DFT results

At the PBE0-D3(BJ) level, gaseous ReO3H shows a Re-O distance (centre to ligand) of 1.687 Å, a Re-H distance (centre to ligand) of 1.666 Å, an intrinsic atomic orbital charge on the central Re of 1.87 e and a Bader charge on the central Re of 2.65 e. At the ωB97X-D3(BJ) level, gaseous ReOBr⁺ (quartet, cation of: bromooxorhenium) shows a Re-O distance of 1.647 Å, a Re-Br distance of 2.301 Å and a Br-Re-O angle of 130 degrees.